Ta2NiS5 (Cmcm), La substituting for Ta, 25% La by r2SCAN (remark: doubtful: the moment doesn't fit the electron count, so bands are partly filled on this k-mesh) → net μ<sub>spin</sub> per cell 0.638 μ_B, highest spin magnetic moment among all atomic sites 0.305 μ_B